Calculated properties

1. SiF4 adsorbed on dried amorphous SiO2, with strained, exposed Si and 1.4 free OH per nm², coverage 0.69 per nm², intact: rev-vdW-DF2//r2SCAN+rVV10 (remark: the same calculation in r2SCAN+rVV10 missed its lab check; one small patch, and a learned potential made the glass; the surface is metastable, as it has a lower form; at best metastable, as a reacted form is lower in r2SCAN+rVV10) adsorption energy (negative if bound) -0.35 eV